First-principles data

[WC] TiMoTaC₃ (titanium molybdenum tantalum carbide) (space group C2/m) (remark: doubtful: it includes the strain energy of another functional's geometry): relative energy E_rel (reference: Imm2 ordering) = 3.331 meV atom⁻¹
[HSE] KNaCu₂S₂ (potassium sodium copper sulfide) (space group Pmma), Cm ordering, 57% unlike pairs (remark: doubtful: it includes the strain energy of another functional's geometry): relative energy E_rel (reference: Imm2 ordering) = 0.935 meV atom⁻¹